First-principles data

harmonic transition-state theory on r²SCAN+rVV10//rev-vdW-DF2 run on SiH(CH₃)₃* → Si(CH₃)₃* + H* on Mo(110) already carrying 7.1 × 10¹⁴ CH₃/cm², slab cell with a surface area of 1.12 nm² (remark: the same calculation in rev-vdW-DF2 missed its lab check on clean surfaces' barriers; any barrier to entering the layer is left out; may be too fast, as any rise to the separated fragments isn't counted) finished: decadic logarithm of the reactive sticking coefficient at 300 °C in the absence of blocking by the layer = -4.9
harmonic transition-state theory on r²SCAN+rVV10//rev-vdW-DF2 run on SiI₃OCH₃(ads) → SiI₂OCH₃(ads) + I(ads) on NbSi₂(101̄2) (Si termination, O precoverage 11.7 nm⁻²), slab cell with a surface area of 1.53 nm² (remark: the same calculation in rev-vdW-DF2 missed its lab check on clean surfaces' barriers; the layer has a lower arrangement that the search missed; the surface itself rearranges; the layer rearranges into a higher form than its reference, and a lower one may exist; may include a further rebuilding of the surface; any barrier to entering the layer is left out) finished: decadic logarithm of the reactive sticking coefficient at 300 °C in the absence of blocking by the layer = -6.1
harmonic transition-state theory on r²SCAN+rVV10//rev-vdW-DF2 run on the reaction O2* → 2 O* on Rh(211) precovered with 1.7 (Cp) per nm², 1.78 nm² cell (remark: the same calculation in rev-vdW-DF2 missed its lab check on clean surfaces' barriers; the search may have missed a lower arrangement of the layer; any barrier to entering the layer is left out; the slab's lower magnetic state isn't used) finished: decadic logarithm of the reactive sticking coefficient at 300 °C in the absence of blocking by the layer = 0.0
harmonic transition-state theory on RPBE//rev-vdW-DF2 run on reaction Al(N(CH3)2)3* → Al(N(CH3)2)2* + N(CH3)2* on Al-terminated RuAl(100) precovered with 2.5 (Cp) per nm², slab cell with a surface area of 1.61 nm² (remark: any barrier to entering the layer is left out; may be too fast, as any rise to the separated fragments isn't counted) finished: decadic logarithm of the reactive sticking coefficient at 300 °C in the absence of blocking by the layer = -29.0
harmonic transition-state theory on rev-vdW-DF2 run on conversion of adsorbed N₂H₄ to adsorbed NH₂NH plus adsorbed hydrogen on Ru(101̄5) covered beforehand by 1.2 DMBD per nm², 1.69 nm² cell, dmbd: 2,3-dimethylbutadiene (remark: this method missed its lab check on clean surfaces' barriers; any barrier to entering the layer is left out) finished: decadic logarithm of the reactive sticking coefficient at 300 °C in the absence of blocking by the layer = 0.0
harmonic transition-state theory on rev-vdW-DF2 run on the reaction SiH3CH3* → SiH2CH3* + H* on Si-terminated C54-TiSi2(111) precovered with 10.3 Cl per nm², 1.36 nm² cell (remark: this method missed its lab check on clean surfaces' barriers; the layer has a lower arrangement that the search missed; the barrier may be too high, as the path starts above the reactants' lowest state; the surface itself rearranges; counts from the reactant's rearranged layer; the top may be too high, as its layer is in a higher form than the reactant's; may include a further rebuilding of the surface) finished: decadic logarithm of the reactive sticking coefficient at 300 °C in the absence of blocking by the layer = -14.5
harmonic transition-state theory on RPBE//rev-vdW-DF2 run on reaction Co(tmeda)Cl2* → Co(CH3N(CH2)CH2CH2N(CH3)CH3)Cl2* + H* on Co/Si-terminated CoSi(100) precovered with 6.4 Cl per nm², 1.56 nm² cell, tmeda: tetramethylethylenediamine (remark: the barrier may be too low, as DFT didn't follow the whole path; any barrier to entering the layer is left out; may be too fast, as any rise to the separated fragments isn't counted) finished: decadic logarithm of the reactive sticking coefficient at 300 °C in the absence of blocking by the layer = -29.2
harmonic transition-state theory on rev-vdW-DF2 run on elementary step AlI₃* → AlI₂* + I* on Al₃Sc(111) (Al/Sc termination) precovered with 3.0 cyclopentadienyl (Cp) per nm², slab cell with a surface area of 2.03 nm² (remark: this method missed its lab check on clean surfaces' barriers; may include a further rebuilding of the surface; any barrier to entering the layer is left out; may be too fast, as any rise to the separated fragments isn't counted) finished: decadic logarithm of the reactive sticking coefficient at 300 °C in the absence of blocking by the layer = -0.3
harmonic transition-state theory on optB88-vdW//rev-vdW-DF2 run on reaction Al(CH3CH(CH2)CH3)3* → Al(CH3CH(CH2)CH3)2* + CH3CH(CH2)CH3* on Al/Ni-terminated NiAl(110) precovered with 1.8 dmap per nm², 1.64 nm² cell, dmap: 1-dimethylamino-2-propoxide (remark: the same calculation in rev-vdW-DF2 missed its lab check on clean surfaces' barriers; the layer rearranges into a higher form than its reference, and a lower one may exist; the search may have missed a lower arrangement of the layer; any barrier to entering the layer is left out; may be too fast, as any rise to the separated fragments isn't counted) finished: decadic logarithm of the reactive sticking coefficient at 300 °C in the absence of blocking by the layer = -5.2
harmonic transition-state theory on rev-vdW-DF2 run on H loss from adsorbed HCOOH to give COOH* and H* on Ir(111) after preadsorption of 1.9 C5H5 per nm², slab cell with a surface area of 1.61 nm² (remark: this method missed its lab check on clean surfaces' barriers; the layer has a lower arrangement that the search missed; any barrier to entering the layer is left out) finished: decadic logarithm of the reactive sticking coefficient at 300 °C in the absence of blocking by the layer = -2.3
harmonic transition-state theory on RPBE//rev-vdW-DF2 run on reaction Ni(dmap)2* → Ni(CH3N(CH3)CHCH(CH3)O)(dmap)* + H* on Ni/Si-terminated NiSi(111) precovered with 3.9 I per nm², 1.54 nm² cell, dmap: 1-dimethylamino-2-propoxide (remark: the barrier may be far too high, as the path may not begin at the reactant's lowest pose; the layer rearranges into a higher form than its reference, and a lower one may exist; any barrier to entering the layer is left out; may be too fast, as any rise to the separated fragments isn't counted) finished: decadic logarithm of the reactive sticking coefficient at 300 °C in the absence of blocking by the layer = -21.8
harmonic transition-state theory on r²SCAN+rVV10//rev-vdW-DF2 run on the reaction Al(C2H5)3* → Al(C2H5)2* + C2H5* on Al-terminated γ-TiAl(110) precovered with 17.5 F per nm², 1.37 nm² cell (remark: the same calculation in rev-vdW-DF2 missed its lab check on clean surfaces' barriers; the layer has a lower arrangement that the search missed; the barrier may be too high, as the path starts above the reactants' lowest state; the surface itself rearranges; the search may have missed a lower arrangement of the layer; may include a further rebuilding of the surface; any barrier to entering the layer is left out; the slab's lower magnetic state isn't used; may be too fast, as any rise to the separated fragments isn't counted) finished: decadic logarithm of the reactive sticking coefficient at 300 °C in the absence of blocking by the layer = -3.4
harmonic transition-state theory on RPBE//rev-vdW-DF2 run on reaction Al(N(CH3)2)2(CH3)* → Al(N(CH3)2)(CH3)* + N(CH3)2* on Al-terminated Al3Ti(110) precovered with 8.6 C per nm², slab cell with a surface area of 1.4 nm² (remark: the layer has a lower arrangement that the search missed; the surface itself rearranges; counts from the reactant's rearranged layer; may include a further rebuilding of the surface; any barrier to entering the layer is left out) finished: decadic logarithm of the reactive sticking coefficient at 300 °C in the absence of blocking by the layer = 0.0
harmonic transition-state theory on rev-vdW-DF2 run on reaction SiH3CH3* → CH3* + SiH3* on Si-terminated PtSi(011) (axes b < a < c) precovered with 17.7 Pt per nm², slab cell with a surface area of 1.58 nm² (remark: this method missed its lab check on clean surfaces' barriers; only an estimate, as no saddle converged) finished: reactive sticking coefficient at 300 °C (log10) = -5.4
harmonic transition-state theory on r²SCAN+rVV10//rev-vdW-DF2 run on reaction Cu(P(CH3)3)(acac)* → Cu(acac)* + P(CH3)3* on Al-terminated θ-CuAl2(001) precovered with 16.4 H per nm², 1.83 nm² cell, acac: acetylacetonate (remark: the same calculation in rev-vdW-DF2 missed its lab check on clean surfaces' barriers; the saddle has no imaginary mode on a rigid slab; the surface itself rearranges; the layer rearranges into a higher form than its reference, and a lower one may exist; may include a further rebuilding of the surface; may be too fast, as any rise to the separated fragments isn't counted) finished: decadic logarithm of the reactive sticking coefficient at 300 °C in the absence of blocking by the layer = 0.0
harmonic transition-state theory on RPBE//rev-vdW-DF2 run on the reaction Si3H8* → SiH3SiH2SiH2* + H* on Si-terminated tetragonal WSi2(112) precovered with 14.5 F per nm², 1.24 nm² cell (remark: the layer has a lower arrangement that the search missed; the surface itself rearranges; counts from the reactant's rearranged layer; the top may be too high, as its layer is in a higher form than the reactant's; may include a further rebuilding of the surface) finished: decadic logarithm of the reactive sticking coefficient at 300 °C in the absence of blocking by the layer = -27.5
harmonic transition-state theory on rev-vdW-DF2 run on AlCl₃* → AlCl₂* + Cl* on Al/Co-terminated CoAl(110) with 6.6 preadsorbed CO per nm², slab cell with a surface area of 0.91 nm² (remark: this method missed its lab check on clean surfaces' barriers; the saddle has no imaginary mode on a rigid slab; the layer rearranges into a higher form than its reference, and a lower one may exist; may be too fast, as any rise to the separated fragments isn't counted) finished: decadic logarithm of the reactive sticking coefficient at 300 °C in the absence of blocking by the layer = -3.0
harmonic transition-state theory on optB88-vdW//rev-vdW-DF2 run on bond scission RuCl₄* → RuCl₃* + Cl* on Ru/Si-terminated CsCl-structure RuSi(110) bearing 4.1 coadsorbed N(CH₃)₂ per nm², slab cell with a surface area of 0.97 nm² (remark: the same calculation in rev-vdW-DF2 missed its lab check on clean surfaces' barriers; the saddle has no imaginary mode on a rigid slab; the surface itself rearranges; the layer rearranges into a higher form than its reference, and a lower one may exist; any barrier to entering the layer is left out; may be too fast, as any rise to the separated fragments isn't counted) finished: decadic logarithm of the reactive sticking coefficient at 300 °C in the absence of blocking by the layer = 0.0
harmonic transition-state theory on RPBE//rev-vdW-DF2 run on Si₃H₈* dissociation to SiH₃SiHSiH₃* + H* on the (112) face of Si-terminated tetragonal MoSi₂ carrying 1.8 C₆H₆ per nm², slab cell with a surface area of 1.65 nm² finished: decadic logarithm of the reactive sticking coefficient at 300 °C in the absence of blocking by the layer = -16.5
harmonic transition-state theory on RPBE//rev-vdW-DF2 run on reaction IrCl(CO)3* → IrCl(CO)2* + CO* on Si-terminated IrSi(011) (axes b < a < c) precovered with 7.6 Si per nm², slab cell with a surface area of 1.57 nm² (remark: only an estimate, as no saddle converged; may be too fast, as any rise to the separated fragments isn't counted) finished: reactive sticking coefficient at 300 °C (log10) = 0.0
harmonic transition-state theory on optB88-vdW//rev-vdW-DF2 run on reaction Co(EtCp)2* → Co(cyclo[C(CHCH3)CHCHCHCH])(EtCp)* + H* on Si-terminated CoSi2(111) precovered with 5.4 Cl per nm², slab cell with a surface area of 1.49 nm² (remark: the same calculation in rev-vdW-DF2 missed its lab check on clean surfaces' barriers; may be too fast, as any rise to the separated fragments isn't counted) finished: decadic logarithm of the reactive sticking coefficient at 300 °C in the absence of blocking by the layer = 0.0
harmonic transition-state theory on rev-vdW-DF2 run on reaction NiCp(NO)* → Ni(cyclo[CCHCHCHCH])(NO)* + H* on Ni-terminated δ-Ni2Si(100) (axes b < a < c) precovered with 2.9 N(CH3)2 per nm², slab cell with a surface area of 1.05 nm² (remark: this method missed its lab check on clean surfaces' barriers; the surface itself rearranges; may be too fast, as any rise to the separated fragments isn't counted) finished: decadic logarithm of the reactive sticking coefficient at 300 °C in the absence of blocking by the layer = 0.0